{"formula": "surface obtained by adsorbing 7.7 HF per nm² on bare a-InGaZnO4", "case": "A = 1.16 nm² per surface cell", "xc": "r²SCAN+rVV10", "remark": "a rebuilt layer, which a real surface needn't reach; one patch of a glass that a learned potential made", "average Bader charge, before surface modification, on surface Ga atoms that receive 2 added F [e]": 1.94, "mean net atomic charge (Bader) after modification, surface Ga with 2 added F neighbours [e]": 2.04, "dbb(Ga–O), mean over intact back bonds, before modification, surface Ga bonded to 2 added F [angstrom]": 1.866, "avg. Ga-O back bond length, modified surface, intact bonds, surface Ga with 2 added F [angstrom]": 1.907}
{"formula": "hydroxylated rutile SnO2(110), with 4.7 terminal OH and 4.7 bridging OH per nm², after adsorbing 6.2 HF per nm²", "case": "A = 1.29 nm² per surface cell", "xc": "r²SCAN+rVV10", "remark": "sensitive to the slab's thickness", "average Bader charge, before surface modification, on surface Sn atoms that receive 1 added F [e]": 2.60, "mean net atomic charge (Bader) after modification, surface Sn with 1 added F neighbours [e]": 2.66, "dbb(Sn–O), mean over intact back bonds, before modification, surface Sn bonded to 1 added F [angstrom]": 2.078, "avg. Sn-O back bond length, modified surface, intact bonds, surface Sn with 1 added F [angstrom]": 2.067}
{"formula": "amorphous HfO2 with 6.7 OH per nm², after replacing 0.8 OH per nm² by F", "case": "1.20 nm² cell", "xc": "r²SCAN+rVV10", "remark": "one patch of a glass that a learned potential made", "average Bader charge, before surface modification, on surface Hf atoms that receive 1 added F [e]": 2.74, "mean net atomic charge (Bader) after modification, surface Hf with 1 added F neighbours [e]": 2.76, "dbb(Hf–O), mean over intact back bonds, before modification, surface Hf bonded to 1 added F [angstrom]": 2.186, "avg. Hf-O back bond length, modified surface, intact bonds, surface Hf with 1 added F [angstrom]": 2.177}
{"formula": "Ir(111), with a quarter layer of O in fcc hollows (2×2), after adsorbing 7.9 Cl per nm²", "case": "A = 1.02 nm² per surface cell", "xc": "r²SCAN+rVV10", "average Bader charge, before surface modification, on surface Ir atoms that receive 1 added Cl [e]": 0.16, "mean net atomic charge (Bader) after modification, surface Ir with 1 added Cl neighbours [e]": 0.34, "mean length of the intact back bonds to Ir, O before the modification (surface Ir bonded to 1 Cl of the added atoms) [Å]": 2.664, "mean length of the intact back bonds to Ir, O after the modification (surface Ir bonded to 1 Cl of the added atoms) [Å]": 2.657}
{"formula": "Al(110) slab, initially bare, with O surface coverage of 13.3 atoms per square nanometre", "case": "A = 0.90 nm² per surface cell", "xc": "r²SCAN+rVV10", "remark": "a rebuilt layer, which a real surface needn't reach", "pre-modification mean Bader charge, lifted surface Al bonded to 4 added O [e]": -0.04, "mean q_Bader(Al) after modification, lifted surface Al bonded to 4 added O atoms [e]": 2.57, "average length of the intact Al–Al back bonds before surface modification, for a lifted surface Al that binds 4 added O [angstrom]": 2.805, "average length of the intact Al–Al back bonds after surface modification, for a lifted surface Al bonded to 4 added O [angstrom]": 2.831}
{"formula": "Cu(110) slab, initially bare, with F surface coverage of 11.2 atoms per square nanometre", "case": "A = 0.72 nm² per surface cell", "xc": "r²SCAN+rVV10", "remark": "a rebuilt layer, which a real surface needn't reach", "pre-modification mean Bader charge, lifted surface Cu bonded to 2 added F [e]": 0.00, "mean q_Bader(Cu) after modification, lifted surface Cu bonded to 2 added F atoms [e]": 0.79, "average length of the intact Cu–Cu back bonds before surface modification, for a lifted surface Cu that binds 2 added F [angstrom]": 2.518, "average length of the intact Cu–Cu back bonds after surface modification, for a lifted surface Cu bonded to 2 added F [angstrom]": 2.700}
{"formula": "rearranged, fluorinated (-111) surface of monoclinic ZrO2 with fluorine on it, after exchange of 4.5 oxygen atoms per square nanometer for 2 F each", "case": "A = 1.33 nm² per surface cell", "xc": "r²SCAN+rVV10", "remark": "a rebuilt layer, which a real surface needn't reach", "average Bader charge, before surface modification, on surface Zr atoms that receive 1 added F [e]": 2.71, "mean net atomic charge (Bader) after modification, surface Zr with 1 added F neighbours [e]": 2.73, "average bond length d_avg of unbroken back bonds to F and O (pre-modification, surface Zr that bonds to 1 added F) [angstrom]": 2.159, "mean bond distance ⟨r⟩ after surface treatment for the surviving backbonds to F and O of a surface Zr atom with 1 newly attached F [angstrom]": 2.137}
{"formula": "Si(111):H with one H on every top-layer Si atom, after uptake of 2.6 HF per nm²", "case": "A = 1.15 nm² per surface cell", "xc": "r²SCAN+rVV10", "remark": "a rebuilt layer, which a real surface needn't reach", "average Bader charge, before surface modification, on surface Si atoms that receive 1 added H [e]": 0.45, "mean net atomic charge (Bader) after modification, surface Si with 1 added H neighbours [e]": 1.14, "average initial length of the Si–Si back bonds left unbroken by the modification, for surface Si atoms that bond to 1 added H [angstrom]": 2.350, "post-modification average Si–Si back-bond distance (unbroken bonds) at surface Si sites with 1 added H [angstrom]": 2.340}
{"formula": "4H-SiC(0001), with one H on each top Si atom, after adsorbing 2.0 HF per nm²", "case": "A = 0.98 nm² per surface cell", "xc": "r²SCAN+rVV10", "remark": "a rebuilt layer, which a real surface needn't reach; on the hexagonally stacked one of this polytype's two terraces", "average Bader charge, before surface modification, on surface C atoms that receive 1 added H [e]": -2.89, "mean net atomic charge (Bader) after modification, surface C with 1 added H neighbours [e]": -2.19, "dbb(C–Si), mean over intact back bonds, before modification, surface C bonded to 1 added H [angstrom]": 1.883, "avg. C-Si back bond length, modified surface, intact bonds, surface C with 1 added H [angstrom]": 1.867}
{"formula": "initially bare Ge(100), with buckled dimers (p(2×2)), after adsorbing 6.3 HBr per nm²", "case": "1.28 nm² cell", "xc": "r²SCAN+rVV10", "remark": "a rebuilt layer, which a real surface needn't reach", "average Bader charge, before surface modification, on surface Ge atoms that receive 1 added H [e]": -0.06, "mean net atomic charge (Bader) after modification, surface Ge with 1 added H neighbours [e]": 0.32, "average initial length of the Ge–Ge back bonds left unbroken by the modification, for surface Ge atoms that bond to 1 added H [angstrom]": 2.501, "post-modification average Ge–Ge back-bond distance (unbroken bonds) at surface Ge sites with 1 added H [angstrom]": 2.439}
{"formula": "β-Si3N4(10-10) after 6.0 exchange reactions per nm² on the bare surface, each replacing 2 N with 3 O", "case": "A = 1.32 nm² per surface cell", "xc": "r²SCAN+rVV10", "remark": "the slab may be too thin", "pre-modification mean Bader charge, lifted surface Si bonded to 3 added O [e]": 3.11, "mean q_Bader(Si) after modification, lifted surface Si bonded to 3 added O atoms [e]": 3.31, "mean bond length before surface treatment for the retained back bonds to nitrogen of a lifted surface silicon atom binding 3 added O [angstrom]": 1.675, "⟨d(Si–N)⟩ after modification (unbroken back bonds, lifted surface Si bound to 3 added O) [angstrom]": 1.736}
{"formula": "bare RuAl(110) following nitrogen adsorption, 1.0 × 10¹⁴ cm⁻² N added", "case": "A = 1.00 nm² per surface cell", "xc": "r²SCAN+rVV10", "remark": "r2SCAN+rVV10's magnetism here may be an artefact", "average Bader charge, before surface modification, on surface Ru atoms that receive 1 added N [e]": -1.83, "mean net atomic charge (Bader) after modification, surface Ru with 1 added N neighbours [e]": -1.03, "dbb(Ru–Al), mean over intact back bonds, before modification, surface Ru bonded to 1 added N [angstrom]": 2.577, "avg. Ru-Al back bond length, modified surface, intact bonds, surface Ru with 1 added N [angstrom]": 2.644}
{"formula": "wurtzite-phase ZnO(0001), hydroxylated at 5.6 bridging OH per nm², with a subsequently adsorbed load of 3.7 HCl per nm²", "case": "A = 1.08 nm² per surface cell", "xc": "r²SCAN+rVV10", "remark": "a rebuilt layer, which a real surface needn't reach; the polar slab has an unscreened field", "average Bader charge, before surface modification, on surface Zn atoms that receive 1 added Cl [e]": 1.31, "mean net atomic charge (Bader) after modification, surface Zn with 1 added Cl neighbours [e]": 1.27, "dbb(Zn–O), mean over intact back bonds, before modification, surface Zn bonded to 1 added Cl [angstrom]": 1.984, "avg. Zn-O back bond length, modified surface, intact bonds, surface Zn with 1 added Cl [angstrom]": 1.990}
{"formula": "bare AlN(10-10) following fluorine adsorption, 8.6 × 10¹⁴ cm⁻² F added", "case": "A = 0.93 nm² per surface cell", "xc": "r²SCAN+rVV10", "remark": "a rebuilt layer, which a real surface needn't reach", "pre-modification mean Bader charge, lifted surface Al bonded to 2 added F [e]": 2.43, "mean q_Bader(Al) after modification, lifted surface Al bonded to 2 added F atoms [e]": 2.57}
{"formula": "2×1 dimer-reconstructed (100) face of Si0.5Ge0.5, with one Cl bonded to each dimer atom, once it has adsorbed 1.6 × 10¹⁴ O cm⁻²", "case": "A = 1.23 nm² per surface cell", "xc": "r²SCAN+rVV10", "remark": "a rebuilt layer, which a real surface needn't reach; one random arrangement of the alloy", "average Bader charge, before surface modification, on surface Ge atoms that receive 1 added O [e]": 0.44, "mean net atomic charge (Bader) after modification, surface Ge with 1 added O neighbours [e]": 1.10, "average initial length of the Ge–Ge back bonds left unbroken by the modification, for surface Ge atoms that bond to 1 added O [angstrom]": 2.447, "post-modification average Ge–Ge back-bond distance (unbroken bonds) at surface Ge sites with 1 added O [angstrom]": 2.433}
{"formula": "hydroxylated (111) surface of bixbyite In2O3 with 3.4 bridging OH groups per nm², following adsorption of 0.6 HCl per nm²", "case": "A = 1.78 nm² per surface cell", "xc": "r²SCAN+rVV10", "remark": "a rebuilt layer, which a real surface needn't reach", "average Bader charge, before surface modification, on surface O atoms that receive 1 added H [e]": -1.25, "mean net atomic charge (Bader) after modification, surface O with 1 added H neighbours [e]": -1.23}